| compound | space group | system | functional | defect formation enthalpy at mid-gap EF under the growth conditions most favourable to the defect [eV] | formation energy of the interstitial with the Fermi level at midgap, referenced to the pure element [eV] |
|---|---|---|---|---|---|
| CdHgSeS | R3m | nitrogen in an interstitial position (N_i) | the study of a defect (r2SCAN, against HSE06's band edges) | 4.25 | 3.22 |